Computed values

1. m-HfO2, complex formed by barium substituting for hafnium and sulfur substituting for oxygen (Ba_Hf–S_O), q = 0, 3-fold coordinated O site, host O–Hf bond lengths 2.04–2.14 Å: DFT (r2SCAN) Bader atomic charge at a single O site (distance to defect centre: 3.9 Å) -1.33 e, Bader atomic charge at a single O site (distance to defect centre: 4.3 Å) -1.35 e, mean Bader charge per atom for 2 O atoms lying 4.8 Å from the defect center -1.33 e
2. monoclinic Ga2O3, bromine substituting for oxygen (Br_O), charge +1, on the O site with 3 Ga at 1.84 to 1.94 Å, atom: O with 4 Ga at 1.89 to 2.08 Å, 3.0 Å from the defect: DFT (r2SCAN) net Bader charge on O in the ground state -1.30 e, O Bader charge variation ΔQ with respect to the perfect lattice 0.01 e
3. hexagonal La2O3, complex formed by strontium substituting for lanthanum and yttrium substituting for lanthanum (Sr_La–Y_La), in the q = -1 charge state: DFT (r2SCAN) Bader atomic charge at a single O site (distance to defect centre: 1.3 Å) -1.40 e, Bader atomic charge at a single O site (distance to defect centre: 1.9 Å) -1.46 e, Bader atomic charge at a single O site (distance to defect centre: 3.0 Å) -1.39 e, mean Bader charge per atom for 2 O atoms lying 3.1 Å from the defect center -1.38 e, Bader atomic charge at a single O site (distance to defect centre: 3.2 Å) -1.38 e, Bader atomic charge at a single La site (distance to defect centre: 3.2 Å) 2.09 e
4. monoclinic ZrO2 (space group P21/c, monoclinic), complex formed by lanthanum substituting for zirconium and niobium substituting for zirconium (La_Zr–Nb_Zr), in the q = 0 charge state: DFT (r2SCAN) Bader atomic charge at a single O site (distance to defect centre: 4.0 Å) -1.31 e, Bader atomic charge at a single O site (distance to defect centre: 4.2 Å) -1.35 e, Bader atomic charge at a single O site (distance to defect centre: 4.3 Å) -1.34 e